{"formula": "reaction N2* → 2 N* on Al-terminated D023-ZrAl3(110)", "xc": "rev-vdW-DF2", "remark": "this method missed its lab check", "forward activation barrier from the adsorbed reactant [eV]": 0.29, "transition-state energy relative to the gas-phase reactant [eV]": -0.46}